Relaxed structures from a DFT study of Ar at the coincidence interface of Cu(111) with N-terminated TiN(111)

They can include metastable forms and reference structures, such as a clean host or a free molecule. Learned potentials proposed many of the starting structures, and made any amorphous part.

A periodic cell (ArCu83N36Ti27), relaxed in r2SCAN with the first 30 atoms held:
147
Lattice="7.5849 4.3791 0 -7.5849 4.3791 0 0 0 22.9093" pbc="T T T"
Ti -0.851 1.461 18.439
Ti -3.37 2.925 18.439
Ti 1.687 2.925 18.439
Ti -5.907 4.39 18.439
Ti -0.851 4.391 18.439
Ti 4.206 4.391 18.439
Ti -3.379 5.839 18.439
Ti 1.677 5.84 18.439
Ti -0.841 7.304 18.439
N -5.062 2.926 19.383
N -0.005 2.925 19.383
N 5.052 2.926 19.383
N -0.005 0.006 19.515
N -2.533 1.466 19.525
N 2.523 1.466 19.525
N -2.533 4.385 19.515
N 2.523 4.385 19.515
N -0.005 5.845 19.525
Cu -1.255 0.756 21.129
Cu -2.557 2.927 21.129
Cu 2.499 2.927 21.129
Cu -6.315 5.093 21.129
Cu -3.784 5.135 21.129
Cu -1.259 5.093 21.129
Cu 1.273 5.135 21.129
Cu 3.798 5.093 21.129
Cu -0.029 7.306 21.129
Cu -5.062 2.926 21.278
Cu -0.005 2.925 21.278
Cu 5.052 2.926 21.278
Cu -1.321 2.192 0.298
Cu 1.228 2.181 0.302
Cu 3.734 2.194 0.296
Cu -5.093 4.392 0.301
Cu -2.574 4.381 0.255
Cu -0.039 4.395 0.3
Cu 2.485 4.38 0.254
Cu 5.021 4.395 0.303
Cu 7.542 4.381 0.257
Cu -1.303 6.56 0.304
Cu 1.206 6.57 0.297
Cu 3.756 6.559 0.305
Cu -0.082 1.454 2.332
Cu 2.446 1.458 2.347
Cu -3.871 3.647 2.342
Cu -1.354 3.654 2.333
Cu 1.184 3.652 2.332
Cu 3.709 3.654 2.334
Cu 6.246 3.651 2.343
Cu -2.618 5.838 2.332
Cu 2.445 5.83 2.334
Cu 1.182 8.026 2.338
Cu -0.085 5.84 2.351
Cu 4.978 5.84 2.357
Cu 1.147 0.721 4.381
Cu -2.647 2.918 4.4
Cu -0.123 2.918 4.373
Cu 2.409 2.919 4.373
Cu 4.939 2.923 4.385
Cu -3.915 5.104 4.386
Cu -1.402 5.118 4.377
Cu 1.143 5.106 4.383
Cu 3.679 5.11 4.392
Cu 6.218 5.113 4.391
Cu -0.115 7.293 4.398
Cu 2.413 7.277 4.387
Cu 1.105 2.178 6.41
Cu 3.633 2.185 6.421
Cu -5.21 4.327 6.402
Cu -2.701 4.38 6.446
Cu -0.204 4.402 6.382
Cu 2.379 4.38 6.414
Cu 4.944 4.405 6.418
Cu 7.444 4.368 6.446
Cu -1.422 2.193 6.454
Cu 1.104 6.545 6.461
Cu -1.427 6.575 6.454
Cu 3.645 6.558 6.476
Cu 0.965 3.711 8.326
Cu 3.709 3.703 8.376
Cu -5.255 5.705 8.38
Cu -0.205 1.447 8.491
Cu -3.97 3.636 8.544
Cu -1.49 3.655 8.499
Cu 6.164 3.657 8.523
Cu -2.753 5.836 8.51
Cu -0.231 5.846 8.541
Cu 2.334 5.807 8.529
Cu 1.067 7.99 8.51
Cu 4.857 5.853 8.583
Ar 2.194 2.924 10.336
Cu -0.333 2.932 10.483
Cu 4.916 2.938 10.477
Cu 2.32 7.283 10.5
Cu 0.951 0.601 10.567
Cu -1.559 5.11 10.577
Cu 6.069 5.121 10.603
Cu 0.95 5.211 10.589
Cu -2.742 2.927 10.671
Cu -4.058 5.036 10.655
Cu 3.576 5.184 10.686
Cu -0.23 7.281 10.663
N 0.018 0.012 12.28
N -2.505 1.46 12.292
N -2.501 4.385 12.284
N 0.021 5.836 12.29
N -5.028 2.924 12.403
N 0.043 2.923 12.368
N 5.06 2.923 12.375
N 2.573 4.442 12.369
N -5.008 5.786 12.371
Ti 0.895 1.459 13.332
Ti -1.641 2.924 13.322
Ti 3.394 2.924 13.35
Ti 0.893 4.39 13.336
Ti 5.928 4.391 13.342
Ti -1.657 5.835 13.338
Ti 0.87 7.305 13.323
Ti -4.179 4.378 13.385
Ti 3.404 5.85 13.39
N -0.825 1.463 14.665
N -3.339 2.925 14.688
N 1.703 2.924 14.672
N -5.889 4.379 14.682
N -0.826 4.385 14.666
N 4.234 4.383 14.682
N -3.35 5.844 14.681
N 1.696 5.85 14.684
N -0.826 7.304 14.663
Ti 0.008 0.004 15.892
Ti -2.514 1.467 15.904
Ti 2.538 1.466 15.905
Ti -5.046 2.926 15.911
Ti 0.008 2.924 15.892
Ti 5.066 2.925 15.898
Ti -2.513 4.383 15.904
Ti 2.538 4.383 15.905
Ti 0.007 5.845 15.893
N 0.848 1.465 17.12
N -1.679 2.925 17.123
N 3.374 2.925 17.125
N -4.207 4.386 17.126
N 0.847 4.386 17.12
N 5.908 4.385 17.122
N -1.677 5.845 17.122
N 3.378 5.844 17.125
N 0.846 7.304 17.121

A periodic cell (ArCu83N36Ti27), relaxed in r2SCAN with the first 30 atoms held:
147
Lattice="7.5849 4.3791 0 -7.5849 4.3791 0 0 0 22.9093" pbc="T T T"
Ti -0.851 1.461 18.439
Ti -3.37 2.925 18.439
Ti 1.687 2.925 18.439
Ti -5.907 4.39 18.439
Ti -0.851 4.391 18.439
Ti 4.206 4.391 18.439
Ti -3.379 5.839 18.439
Ti 1.677 5.84 18.439
Ti -0.841 7.304 18.439
N -5.062 2.926 19.383
N -0.005 2.925 19.383
N 5.052 2.926 19.383
N -0.005 0.006 19.515
N -2.533 1.466 19.525
N 2.523 1.466 19.525
N -2.533 4.385 19.515
N 2.523 4.385 19.515
N -0.005 5.845 19.525
Cu -1.255 0.756 21.129
Cu -2.557 2.927 21.129
Cu 2.499 2.927 21.129
Cu -6.315 5.093 21.129
Cu -3.784 5.135 21.129
Cu -1.259 5.093 21.129
Cu 1.273 5.135 21.129
Cu 3.798 5.093 21.129
Cu -0.029 7.306 21.129
Cu -5.062 2.926 21.278
Cu -0.005 2.925 21.278
Cu 5.052 2.926 21.278
Cu -0.006 0.003 0.256
Cu -1.284 2.196 0.3
Cu 1.263 2.184 0.3
Cu 3.771 2.196 0.301
Cu -5.058 4.396 0.302
Cu -2.537 4.386 0.257
Cu 0.001 4.396 0.3
Cu 2.525 4.386 0.257
Cu 5.058 4.398 0.302
Cu -1.265 6.562 0.301
Cu 1.246 6.573 0.303
Cu 3.793 6.565 0.303
Cu -0.008 1.46 2.334
Cu 2.518 1.469 2.349
Cu -6.331 3.655 2.342
Cu -3.799 3.661 2.342
Cu -1.276 3.661 2.334
Cu 1.264 3.659 2.334
Cu 3.787 3.661 2.341
Cu 6.319 3.653 2.34
Cu -2.541 5.844 2.341
Cu -0.007 5.842 2.349
Cu 2.523 5.843 2.342
Cu -2.533 1.469 2.35
Cu -1.268 0.734 4.386
Cu 1.257 0.734 4.387
Cu -5.061 2.927 4.404
Cu -2.537 2.932 4.387
Cu -0.006 2.929 4.373
Cu 2.526 2.933 4.384
Cu 5.051 2.929 4.402
Cu -3.814 5.128 4.389
Cu -1.275 5.119 4.386
Cu 1.263 5.119 4.386
Cu 3.803 5.127 4.389
Cu -0.006 7.29 4.39
Cu -1.277 2.195 6.42
Cu 1.267 2.194 6.418
Cu -2.577 4.414 6.397
Cu -0.005 4.401 6.418
Cu 2.566 4.415 6.397
Cu -0.004 8.719 6.397
Cu -3.789 2.205 6.467
Cu 3.778 2.208 6.466
Cu -5.071 4.394 6.466
Cu 5.063 4.393 6.467
Cu -1.272 6.567 6.466
Cu 1.259 6.569 6.468
Cu -0.007 1.351 8.349
Cu -1.371 3.722 8.348
Cu 1.362 3.717 8.345
Cu -6.324 3.662 8.523
Cu -3.795 3.657 8.522
Cu 3.792 3.669 8.522
Cu 6.321 3.651 8.521
Cu -2.544 5.849 8.523
Cu 2.52 5.848 8.524
Cu -2.527 1.476 8.565
Cu 2.514 1.474 8.564
Cu -0.004 5.841 8.566
Ar -0.004 2.934 10.292
Cu -5.062 2.93 10.477
Cu 5.052 2.928 10.483
Cu -3.819 5.109 10.598
Cu 3.789 5.14 10.599
Cu 0.012 7.299 10.598
Cu -2.638 2.933 10.705
Cu 2.653 2.936 10.667
Cu -6.279 5.03 10.7
Cu 6.256 5.004 10.668
Cu -1.34 5.227 10.668
Cu 1.313 5.21 10.704
N -0.005 0.023 12.248
N -2.515 4.379 12.248
N 2.512 4.375 12.247
N -2.513 1.477 12.255
N 2.506 1.475 12.255
N -0.003 5.823 12.256
N -5.06 2.926 12.38
N 5.054 2.925 12.391
N -0.003 2.925 12.609
Ti -4.211 4.395 13.325
Ti 3.373 5.837 13.326
Ti 0.829 7.305 13.325
Ti 0.844 1.457 13.381
Ti -1.697 2.927 13.381
Ti 3.368 2.926 13.351
Ti 0.844 4.393 13.379
Ti 5.896 4.386 13.353
Ti -1.689 5.845 13.354
N -0.854 1.454 14.698
N -3.381 2.926 14.668
N 1.696 2.925 14.699
N -5.9 4.379 14.668
N -0.853 4.397 14.699
N 4.207 4.389 14.654
N -3.378 5.841 14.655
N 1.685 5.85 14.668
N -0.842 7.305 14.655
Ti -5.061 2.926 15.895
Ti -0.004 2.926 15.922
Ti 5.052 2.926 15.888
Ti -2.542 4.392 15.896
Ti 2.535 4.39 15.895
Ti -5.05 5.84 15.896
Ti 5.044 5.838 15.896
Ti -0.005 5.856 15.896
Ti -0.006 8.753 15.896
N 0.841 1.463 17.122
N -1.694 2.926 17.122
N 3.365 2.925 17.12
N -4.218 4.386 17.124
N 0.84 4.389 17.122
N 5.896 4.388 17.121
N -1.688 5.844 17.12
N 3.367 5.845 17.124
N 0.838 7.304 17.124

A periodic cell (ArCu83N36Ti27), relaxed in r2SCAN with the first 30 atoms held:
147
Lattice="7.5849 4.3791 0 -7.5849 4.3791 0 0 0 22.9093" pbc="T T T"
Ti -0.851 1.461 18.439
Ti -3.37 2.925 18.439
Ti 1.687 2.925 18.439
Ti -5.907 4.39 18.439
Ti -0.851 4.391 18.439
Ti 4.206 4.391 18.439
Ti -3.379 5.839 18.439
Ti 1.677 5.84 18.439
Ti -0.841 7.304 18.439
N -5.062 2.926 19.383
N -0.005 2.925 19.383
N 5.052 2.926 19.383
N -0.005 0.006 19.515
N -2.533 1.466 19.525
N 2.523 1.466 19.525
N -2.533 4.385 19.515
N 2.523 4.385 19.515
N -0.005 5.845 19.525
Cu -1.255 0.756 21.129
Cu -2.557 2.927 21.129
Cu 2.499 2.927 21.129
Cu -6.315 5.093 21.129
Cu -3.784 5.135 21.129
Cu -1.259 5.093 21.129
Cu 1.273 5.135 21.129
Cu 3.798 5.093 21.129
Cu -0.029 7.306 21.129
Cu -5.062 2.926 21.278
Cu -0.005 2.925 21.278
Cu 5.052 2.926 21.278
Cu 0.006 0.011 0.26
Cu -3.78 2.192 0.303
Cu -1.271 2.204 0.303
Cu 1.275 2.191 0.302
Cu 3.781 2.203 0.303
Cu -5.048 4.403 0.305
Cu -2.525 4.395 0.26
Cu 0.01 4.405 0.301
Cu 2.534 4.393 0.258
Cu 5.068 4.407 0.302
Cu -1.256 6.57 0.305
Cu 1.254 6.58 0.303
Cu 0.015 1.476 2.342
Cu -6.31 3.663 2.343
Cu -3.774 3.672 2.344
Cu -1.253 3.677 2.34
Cu 1.283 3.673 2.336
Cu 3.806 3.676 2.341
Cu 6.338 3.673 2.345
Cu -2.525 5.862 2.344
Cu 2.543 5.857 2.341
Cu -2.504 1.488 2.353
Cu 2.541 1.479 2.356
Cu 0.011 5.861 2.356
Cu -1.228 0.764 4.408
Cu -5.027 2.946 4.407
Cu 2.559 2.948 4.386
Cu -2.495 2.959 4.407
Cu 0.026 2.951 4.385
Cu 5.08 2.957 4.409
Cu -6.294 5.109 4.376
Cu -3.773 5.141 4.409
Cu 1.29 5.146 4.387
Cu -1.266 5.157 4.375
Cu 3.85 5.159 4.368
Cu 0.022 7.325 4.408
Cu 2.633 4.459 6.346
Cu 1.298 2.154 6.37
Cu -0.029 4.455 6.37
Cu 0.036 0.024 6.457
Cu -3.736 2.238 6.461
Cu -1.218 2.237 6.478
Cu 3.815 2.233 6.478
Cu -5.02 4.411 6.472
Cu -2.506 4.428 6.457
Cu 5.11 4.434 6.464
Cu -1.237 6.611 6.473
Cu 1.294 6.598 6.474
Cu -0.018 1.406 8.544
Cu -6.288 3.711 8.539
Cu -3.744 3.696 8.537
Cu -1.333 3.706 8.545
Cu 3.952 3.708 8.534
Cu 6.369 3.693 8.536
Cu -2.489 5.87 8.543
Cu 2.63 5.983 8.524
Cu -2.48 1.514 8.584
Ar 1.361 3.729 8.552
Cu -4.956 5.791 8.599
Cu -0.008 5.984 8.602
Cu -0.098 2.889 10.547
Cu -5.028 2.984 10.504
Cu -2.465 7.318 10.51
Cu 1.29 0.82 10.65
Cu -1.213 5.156 10.648
Cu 3.806 5.162 10.625
Cu 0.055 7.376 10.646
Cu -2.516 2.952 10.657
Cu -3.751 5.113 10.655
Cu 6.314 5.108 10.655
Cu 2.697 2.914 10.809
Cu 1.312 5.255 10.842
N -2.534 1.463 12.261
N 2.521 1.461 12.292
N -2.53 4.381 12.263
N 2.53 4.374 12.264
N -0.018 5.837 12.295
N 0 8.757 12.261
N 0.009 2.926 12.419
N 5.046 2.919 12.408
N 2.521 7.3 12.401
Ti -1.695 2.925 13.347
Ti -4.217 4.388 13.342
Ti 5.898 4.386 13.335
Ti -1.688 5.836 13.347
Ti 3.373 5.837 13.346
Ti 0.843 1.455 13.358
Ti 3.37 2.922 13.406
Ti 0.841 4.384 13.379
Ti 0.831 7.304 13.355
N -0.851 1.459 14.668
N -3.373 2.922 14.667
N 1.68 2.921 14.681
N -5.904 4.383 14.671
N -0.851 4.382 14.674
N 4.21 4.386 14.669
N -3.377 5.837 14.674
N 1.683 5.841 14.671
N -0.847 7.303 14.669
Ti 2.52 1.461 15.903
Ti -0.003 2.921 15.898
Ti 5.055 2.923 15.898
Ti -2.535 4.385 15.891
Ti 2.523 4.386 15.902
Ti 7.578 4.382 15.893
Ti -0.005 5.842 15.897
Ti 5.051 5.836 15.89
Ti 2.522 7.301 15.893
N 0.837 1.462 17.123
N -1.694 2.923 17.119
N 3.364 2.923 17.122
N -4.217 4.384 17.122
N 0.838 4.386 17.123
N 5.896 4.386 17.122
N -1.689 5.841 17.123
N 3.368 5.843 17.122
N 0.836 7.303 17.121

A periodic cell (ArCu83N36Ti27), relaxed in r2SCAN with the first 30 atoms held:
147
Lattice="7.5849 4.3791 0 -7.5849 4.3791 0 0 0 22.9093" pbc="T T T"
Ti -0.851 1.461 18.439
Ti -3.37 2.925 18.439
Ti 1.687 2.925 18.439
Ti -5.907 4.39 18.439
Ti -0.851 4.391 18.439
Ti 4.206 4.391 18.439
Ti -3.379 5.839 18.439
Ti 1.677 5.84 18.439
Ti -0.841 7.304 18.439
N -5.062 2.926 19.383
N -0.005 2.925 19.383
N 5.052 2.926 19.383
N -0.005 0.006 19.515
N -2.533 1.466 19.525
N 2.523 1.466 19.525
N -2.533 4.385 19.515
N 2.523 4.385 19.515
N -0.005 5.845 19.525
Cu -1.255 0.756 21.129
Cu -2.557 2.927 21.129
Cu 2.499 2.927 21.129
Cu -6.315 5.093 21.129
Cu -3.784 5.135 21.129
Cu -1.259 5.093 21.129
Cu 1.273 5.135 21.129
Cu 3.798 5.093 21.129
Cu -0.029 7.306 21.129
Cu -5.062 2.926 21.278
Cu -0.005 2.925 21.278
Cu 5.052 2.926 21.278
Cu -0.003 0.005 0.255
Cu -1.285 2.197 0.303
Cu 1.264 2.183 0.3
Cu 3.775 2.195 0.3
Cu -5.055 4.395 0.3
Cu -2.535 4.384 0.255
Cu -0.002 4.394 0.304
Cu 2.523 4.382 0.255
Cu 5.06 4.396 0.303
Cu -1.262 6.564 0.303
Cu 1.248 6.57 0.303
Cu 3.791 6.56 0.303
Cu -0.008 1.462 2.336
Cu 2.523 1.464 2.345
Cu -6.326 3.653 2.336
Cu -3.794 3.652 2.337
Cu -1.285 3.663 2.339
Cu 1.26 3.655 2.337
Cu 3.789 3.656 2.336
Cu 6.333 3.662 2.338
Cu -2.533 5.842 2.337
Cu 2.522 5.824 2.339
Cu -2.534 1.464 2.36
Cu -0.005 5.843 2.359
Cu -1.259 0.745 4.41
Cu 1.259 0.734 4.377
Cu -2.539 2.927 4.408
Cu -0.035 2.945 4.361
Cu 2.529 2.931 4.377
Cu 5.093 2.946 4.362
Cu -3.788 5.112 4.377
Cu -1.27 5.122 4.407
Cu 1.26 5.105 4.407
Cu 3.796 5.106 4.408
Cu 0.011 7.305 4.408
Cu 2.529 7.265 4.361
Cu 1.186 2.24 6.337
Cu 3.873 2.242 6.336
Cu -5.056 4.294 6.337
Cu 0.008 0.011 6.465
Cu -1.284 2.204 6.473
Cu -2.536 4.39 6.465
Cu -0.014 4.399 6.468
Cu 2.53 4.375 6.465
Cu 5.074 4.399 6.471
Cu -1.243 6.581 6.467
Cu 1.262 6.554 6.469
Cu 3.797 6.553 6.471
Cu -0.114 1.449 8.55
Ar 2.534 1.466 8.453
Cu -3.723 3.563 8.548
Cu -1.264 3.661 8.548
Cu 6.326 3.652 8.549
Cu 1.221 3.751 8.543
Cu 3.838 3.763 8.548
Cu -2.419 5.834 8.542
Cu 2.523 5.841 8.549
Cu 1.201 7.947 8.543
Cu -2.528 1.466 8.595
Cu 0 5.843 8.589
Cu -5.057 2.936 10.506
Cu 0.007 2.916 10.506
Cu 5.043 2.92 10.506
Cu -2.505 2.919 10.661
Cu -1.27 5.137 10.656
Cu 1.243 5.099 10.655
Cu 3.781 5.139 10.661
Cu 6.299 5.094 10.662
Cu 0.019 7.294 10.655
Cu 1.21 0.72 10.781
Cu 2.537 2.975 10.783
Cu -3.759 5.077 10.786
N 2.525 1.464 12.249
N -2.531 1.464 12.272
N -2.517 4.372 12.293
N 2.528 4.401 12.294
N 7.566 4.377 12.293
N -0.002 5.843 12.264
N -5.058 2.928 12.404
N 0.001 2.92 12.404
N 5.049 2.922 12.404
Ti -1.691 2.924 13.35
Ti 5.897 4.388 13.349
Ti -1.685 5.841 13.35
Ti 3.37 5.843 13.349
Ti 0.835 7.303 13.349
Ti 0.841 1.463 13.381
Ti 3.366 2.926 13.381
Ti -4.215 4.386 13.383
Ti 0.842 4.389 13.35
N -0.847 1.462 14.675
N -3.371 2.924 14.675
N 1.683 2.925 14.672
N -5.904 4.384 14.672
N -0.846 4.385 14.673
N 4.209 4.386 14.674
N -3.374 5.842 14.672
N 1.68 5.843 14.673
N -0.845 7.303 14.673
Ti 0 0.002 15.898
Ti -2.532 1.464 15.892
Ti 2.525 1.465 15.901
Ti -5.062 2.928 15.897
Ti 0 2.924 15.897
Ti 5.052 2.921 15.897
Ti -2.532 4.388 15.898
Ti 2.521 4.382 15.898
Ti -0.004 5.843 15.895
N 0.839 1.464 17.123
N -1.692 2.924 17.121
N 3.365 2.926 17.123
N -4.216 4.385 17.123
N 0.838 4.387 17.123
N 5.896 4.387 17.121
N -1.687 5.844 17.123
N 3.369 5.843 17.121
N 0.837 7.302 17.123

A periodic cell (ArCu84N36Ti27), relaxed in r2SCAN with the first 30 atoms held:
148
Lattice="7.5849 4.3791 0 -7.5849 4.3791 0 0 0 22.9093" pbc="T T T"
Ti -0.851 1.461 18.439
Ti -3.37 2.925 18.439
Ti 1.687 2.925 18.439
Ti -5.907 4.39 18.439
Ti -0.851 4.391 18.439
Ti 4.206 4.391 18.439
Ti -3.379 5.839 18.439
Ti 1.677 5.84 18.439
Ti -0.841 7.304 18.439
N -5.062 2.926 19.383
N -0.005 2.925 19.383
N 5.052 2.926 19.383
N -0.005 0.006 19.515
N -2.533 1.466 19.525
N 2.523 1.466 19.525
N -2.533 4.385 19.515
N 2.523 4.385 19.515
N -0.005 5.845 19.525
Cu -1.255 0.756 21.129
Cu -2.557 2.927 21.129
Cu 2.499 2.927 21.129
Cu -6.315 5.093 21.129
Cu -3.784 5.135 21.129
Cu -1.259 5.093 21.129
Cu 1.273 5.135 21.129
Cu 3.798 5.093 21.129
Cu -0.029 7.306 21.129
Cu -5.062 2.926 21.278
Cu -0.005 2.925 21.278
Cu 5.052 2.926 21.278
Cu 0.003 0.031 0.234
Cu -2.524 4.412 0.237
Cu 2.531 4.408 0.235
Cu -3.781 2.208 0.279
Cu -1.276 2.222 0.286
Cu 1.274 2.206 0.281
Cu 3.78 2.22 0.285
Cu -5.047 4.422 0.277
Cu 0.009 4.424 0.28
Cu 5.066 4.423 0.281
Cu -1.253 6.59 0.281
Cu 1.252 6.6 0.281
Cu -2.521 1.519 2.317
Cu 0.008 1.511 2.299
Cu 2.537 1.512 2.311
Cu -6.313 3.71 2.292
Cu -3.772 3.708 2.287
Cu -1.255 3.713 2.306
Cu 1.279 3.701 2.293
Cu 3.798 3.709 2.303
Cu 6.338 3.713 2.292
Cu -2.513 5.897 2.297
Cu 0.012 5.899 2.309
Cu 2.54 5.888 2.289
Cu -1.253 0.82 4.329
Cu 1.278 0.807 4.334
Cu -5.031 3.001 4.303
Cu -2.514 3.01 4.337
Cu 0.018 2.992 4.329
Cu 2.541 2.989 4.33
Cu 5.09 3.017 4.323
Cu -3.756 5.196 4.308
Cu -1.235 5.206 4.338
Cu 1.288 5.176 4.305
Cu 3.808 5.193 4.337
Cu 0.019 7.392 4.329
Cu 3.845 2.316 6.323
Cu -4.973 4.503 6.31
Cu 0.045 4.47 6.344
Cu 2.562 4.468 6.349
Cu 1.301 6.615 6.29
Cu -0.041 0.149 6.358
Cu -3.782 2.299 6.376
Cu -1.246 2.309 6.368
Cu 1.28 2.274 6.386
Cu -2.482 4.492 6.354
Cu 5.083 4.497 6.381
Cu -1.224 6.707 6.392
Cu -6.309 3.727 8.082
Cu 2.636 1.597 8.337
Cu -2.49 1.622 8.381
Cu -3.714 3.74 8.437
Cu -1.178 3.815 8.359
Cu 1.362 3.761 8.4
Cu 3.844 3.812 8.385
Cu 2.537 5.946 8.446
Cu -2.525 5.951 8.358
Cu 0.024 5.968 8.376
Cu 0.02 1.652 8.512
Cu 6.317 3.786 8.595
Ar -6.128 4.106 10.303
Cu 4.456 2.714 10.418
Cu -2.093 3.021 10.411
Cu 2.648 4.382 10.448
Cu -1.382 5.358 10.352
Cu 0.244 3.57 10.45
Cu 4.995 5.024 10.509
Cu 2.12 2.114 10.601
Cu 0.886 5.907 10.611
Cu 3.252 6.701 10.645
Cu -3.652 4.795 10.688
Cu -0.417 1.383 11.005
Cu -0.938 7.602 11.078
N -0.001 2.915 12.342
N -2.533 4.356 12.313
N -0.023 5.849 12.336
N 5.029 2.91 12.365
N 2.523 4.366 12.386
N 7.561 4.379 12.431
N -5.057 5.801 12.368
N 5.049 5.827 12.355
N 2.533 7.258 12.403
Ti 3.36 2.904 13.344
Ti 0.836 4.363 13.332
Ti 0.84 1.449 13.398
Ti -1.713 2.914 13.362
Ti -4.226 4.362 13.381
Ti 5.865 4.376 13.428
Ti -1.699 5.814 13.359
Ti 3.363 5.82 13.383
Ti 0.854 7.288 13.392
N -0.853 1.459 14.699
N -3.372 2.912 14.696
N 1.678 2.913 14.689
N -5.905 4.372 14.699
N -0.853 4.376 14.676
N 4.202 4.369 14.706
N -3.378 5.828 14.688
N 1.673 5.829 14.695
N -0.852 7.289 14.696
Ti 2.523 1.457 15.913
Ti -0.011 2.923 15.908
Ti -2.532 4.375 15.912
Ti 2.519 4.375 15.91
Ti 7.579 4.375 15.923
Ti -0.01 5.835 15.907
Ti 5.053 5.84 15.922
Ti -2.54 7.287 15.916
Ti 2.528 7.295 15.92
N 0.838 1.462 17.13
N -1.691 2.92 17.131
N 3.363 2.919 17.132
N -4.219 4.381 17.13
N 0.836 4.38 17.129
N 5.892 4.378 17.132
N -1.69 5.838 17.129
N 3.364 5.837 17.134
N 0.836 7.296 17.131

A periodic cell (Cu84N36Ti27), relaxed in r2SCAN with the first 30 atoms held:
147
Lattice="7.5849 4.3791 0 -7.5849 4.3791 0 0 0 22.9093" pbc="T T T"
Ti -0.851 1.461 18.439
Ti -3.37 2.925 18.439
Ti 1.687 2.925 18.439
Ti -5.907 4.39 18.439
Ti -0.851 4.391 18.439
Ti 4.206 4.391 18.439
Ti -3.379 5.839 18.439
Ti 1.677 5.84 18.439
Ti -0.841 7.304 18.439
N -5.062 2.926 19.383
N -0.005 2.925 19.383
N 5.052 2.926 19.383
N -0.005 0.006 19.515
N -2.533 1.466 19.525
N 2.523 1.466 19.525
N -2.533 4.385 19.515
N 2.523 4.385 19.515
N -0.005 5.845 19.525
Cu -1.255 0.756 21.129
Cu -2.557 2.927 21.129
Cu 2.499 2.927 21.129
Cu -6.315 5.093 21.129
Cu -3.784 5.135 21.129
Cu -1.259 5.093 21.129
Cu 1.273 5.135 21.129
Cu 3.798 5.093 21.129
Cu -0.029 7.306 21.129
Cu -5.062 2.926 21.278
Cu -0.005 2.925 21.278
Cu 5.052 2.926 21.278
Cu -0.006 0.004 0.271
Cu -1.283 2.194 0.316
Cu 1.264 2.184 0.316
Cu 3.774 2.194 0.316
Cu -5.056 4.395 0.316
Cu -2.534 4.384 0.271
Cu 0 4.395 0.316
Cu 2.522 4.383 0.271
Cu 5.057 4.395 0.316
Cu -1.265 6.563 0.316
Cu 1.246 6.573 0.316
Cu 3.792 6.563 0.316
Cu -2.535 1.465 2.382
Cu -0.007 1.46 2.369
Cu 2.522 1.465 2.382
Cu -6.329 3.656 2.369
Cu -3.794 3.655 2.368
Cu -1.273 3.657 2.369
Cu 1.262 3.655 2.368
Cu 3.784 3.656 2.369
Cu 6.319 3.655 2.368
Cu -2.536 5.839 2.369
Cu -0.006 5.844 2.382
Cu 2.521 5.839 2.369
Cu -1.269 0.735 4.434
Cu 1.259 0.735 4.434
Cu -5.061 2.925 4.434
Cu -2.533 2.925 4.434
Cu -0.005 2.925 4.434
Cu 2.524 2.925 4.434
Cu 5.052 2.925 4.434
Cu -3.797 5.114 4.434
Cu -1.269 5.114 4.434
Cu 1.259 5.114 4.434
Cu 3.788 5.114 4.434
Cu -0.005 7.304 4.434
Cu -0.003 0.006 6.486
Cu -3.793 2.193 6.499
Cu -1.272 2.194 6.5
Cu 1.263 2.193 6.499
Cu 3.785 2.194 6.5
Cu -5.059 4.39 6.499
Cu -2.531 4.385 6.486
Cu -0.002 4.39 6.499
Cu 2.525 4.385 6.486
Cu 5.054 4.39 6.499
Cu -1.265 6.572 6.499
Cu 1.257 6.573 6.5
Cu -2.532 1.466 8.597
Cu -0.009 1.454 8.552
Cu 2.525 1.466 8.597
Cu -6.33 3.666 8.552
Cu -3.783 3.656 8.552
Cu -1.273 3.666 8.552
Cu 1.274 3.656 8.552
Cu 3.784 3.666 8.552
Cu 6.33 3.656 8.552
Cu -2.538 5.834 8.552
Cu -0.003 5.845 8.597
Cu 2.519 5.834 8.552
Cu -5.06 2.924 10.499
Cu -0.003 2.924 10.498
Cu 5.053 2.924 10.499
Cu 1.251 0.756 10.649
Cu -2.509 2.923 10.648
Cu 2.547 2.923 10.648
Cu -3.81 5.095 10.649
Cu -1.278 5.135 10.65
Cu 1.247 5.095 10.649
Cu 3.779 5.135 10.649
Cu 6.303 5.096 10.648
Cu 0.019 7.302 10.649
N -0.002 0.004 12.25
N -2.53 1.464 12.26
N 2.527 1.464 12.26
N -2.53 4.383 12.25
N 2.526 4.383 12.25
N -0.002 5.843 12.26
N -5.058 2.924 12.393
N -0.002 2.924 12.393
N 5.055 2.924 12.393
Ti 0.843 1.46 13.336
Ti -1.694 2.925 13.336
Ti 3.362 2.925 13.336
Ti -4.213 4.39 13.337
Ti 0.844 4.39 13.337
Ti 5.9 4.39 13.337
Ti -1.685 5.839 13.336
Ti 3.371 5.839 13.336
Ti 0.834 7.304 13.336
N -0.846 1.463 14.659
N -3.372 2.925 14.659
N 1.685 2.925 14.659
N -5.903 4.386 14.659
N -0.847 4.386 14.659
N 4.21 4.386 14.659
N -3.375 5.842 14.659
N 1.682 5.842 14.659
N -0.844 7.304 14.659
Ti -0.003 0.006 15.887
Ti -2.531 1.465 15.888
Ti 2.525 1.465 15.888
Ti -5.06 2.925 15.888
Ti -0.003 2.925 15.888
Ti 5.053 2.925 15.888
Ti -2.531 4.385 15.887
Ti 2.525 4.385 15.887
Ti -0.003 5.844 15.888
N 0.84 1.464 17.116
N -1.691 2.925 17.116
N 3.365 2.925 17.116
N -4.217 4.387 17.116
N 0.84 4.387 17.116
N 5.897 4.386 17.116
N -1.688 5.843 17.116
N 3.368 5.843 17.116
N 0.837 7.304 17.116
